NaMo$_{4}$O$_{12}$ in I$\bar{4}$2m was studied in r2SCAN+U, where its shear modulus of elasticity equals 62.4 GPa and its Young's modulus E equals 145 GPa.
Within DFT-r2SCAN, Y$_{2}$NiRh$_{3}$Ge$_{4}$ in P$\bar{4}$m2 is found to have a shear modulus of elasticity of 68 GPa and a Young's modulus E of 176 GPa.
SrCdSn in P63mc was studied in r2SCAN+rVV10, where its shear modulus of elasticity equals 32 GPa and its Young's modulus E equals 77 GPa.
Within DFT-r2SCAN, Na$_{2}$NbSbO$_{6}$ in R3 is found to have a shear modulus of elasticity of 41 GPa and a Young's modulus E of 106 GPa.
Within DFT-r2SCAN, Ti4CrMnAl2 in P-4m2 is found to have a shear modulus of elasticity of 66 GPa and a Young's modulus E of 163 GPa.
Within r2SCAN+U, La$_{4}$Cr$_{4}$O$_{11}$ in P2/c is found to have a shear modulus of elasticity of 86 GPa and a Young's modulus E of 220 GPa.
Within DFT-r2SCAN, CuVO$_{2}$ in R$\bar{3}$m is found to have a shear modulus of elasticity of 58 GPa and a Young's modulus E of 157 GPa.
Cr$_{2}$Cd$_{2}$C in P$\bar{3}$m1 was studied in DFT-PBEsol, where its shear modulus of elasticity equals 77 GPa and its Young's modulus E equals 195 GPa.
Within DFT-r2SCAN, Ni$_{4}$Pd$_{11}$ZnSe$_{2}$ in P4/mmm is found to have a shear modulus of elasticity of 47 GPa and a Young's modulus E of 128 GPa.
Chevrel-phase Mo$_{3}$S$_{4}$ was studied in r2SCAN+rVV10, where its shear modulus of elasticity equals 31.5 GPa and its Young's modulus E equals 83.2 GPa.
Within DFT-r2SCAN, SmCr$_{2}$Si$_{2}$ in P4/mmm is found to have a shear modulus of elasticity of 87 GPa and a Young's modulus E of 204 GPa.
Within DFT-r2SCAN, fcc iridium is found to have a shear modulus of elasticity of 239 GPa and a Young's modulus E of 593 GPa. Measurements on Ir (Fm-3m) find a shear modulus of 209.7 GPa and a Young's modulus of 517 GPa (polycrystal, annealed).
Ti$_{6}$GaGe in Fm$\bar{3}$m was studied in DFT-r2SCAN, where its shear modulus of elasticity equals 52 GPa and its Young's modulus E equals 137 GPa.
Within DFT-r2SCAN, CdMoN$_{2}$ in P6$_{3}$/mmc is found to have a shear modulus of elasticity of 88 GPa and a Young's modulus E of 233 GPa.
Ag$_{2}$CdSnTe$_{4}$ in P$\bar{4}$2m was studied in DFT-r2SCAN, where its shear modulus of elasticity equals 13 GPa and its Young's modulus E equals 35 GPa.
KNaBaSrIr6Ge6 in Pmm2 was studied in DFT-r2SCAN, where its shear modulus of elasticity equals 36 GPa and its Young's modulus E equals 89 GPa.
CoAlO3 in R-3 was studied in DFT-r2SCAN, where its shear modulus of elasticity equals 158.5 GPa and its Young's modulus E equals 396 GPa.
ZnCo2O4 in Imma (no spin) was studied in r2SCAN+U, where its shear modulus of elasticity equals 100 GPa and its Young's modulus E equals 256 GPa.
Within DFT-r2SCAN, Co$_{2}$PdBi$_{2}$ in I4/mmm is found to have a shear modulus of elasticity of 22 GPa and a Young's modulus E of 61 GPa.
α-copper(II) orthovanadate was studied in r2SCAN+U, where its shear modulus of elasticity equals 34 GPa and its Young's modulus E equals 90 GPa.
Zr5Pb3O in P63/mcm was studied in DFT-r2SCAN, where its shear modulus of elasticity equals 48 GPa and its Young's modulus E equals 126 GPa.
Mo$_{3}$ReO$_{12}$ in P31m was studied in r2SCAN+U, where its shear modulus of elasticity equals 51.5 GPa and its Young's modulus E equals 136 GPa.
Within DFT-r2SCAN, TiVSb in P-3m1 is found to have a shear modulus of elasticity of 46 GPa and a Young's modulus E of 120 GPa.
Within DFT-r2SCAN, YRhSb in P6$_{3}$mc is found to have a shear modulus of elasticity of 43 GPa and a Young's modulus E of 114 GPa.